DFT results

## the reaction SiO* → O* + Si* on Al-terminated θ-CuAl2(001)
rev-vdW-DF2 results
r(O···Si) of the scissile bond in the transition structure: 2.40 Å
ν‡ (magnitude of the imaginary frequency, fixed slab): 286 cm^-1
net charge on the adsorbate at the saddle point (Bader partitioning): -2.34 e
ZPE difference between transition state and initial state: -0.02 eV

## scission of chemisorbed SiH2OH into adsorbed SiH2 and adsorbed OH on CsCl-type RuSi(110) with Ru/Si termination
rev-vdW-DF2 results
remark: the saddle is mainly another motion than the bond's breaking
r(O···Si) of the scissile bond in the transition structure: 3.05 Å
ν‡ (magnitude of the imaginary frequency, fixed slab): 97 cm^-1
net charge on the adsorbate at the saddle point (Bader partitioning): -0.55 e
ZPE difference between transition state and initial state: -0.05 eV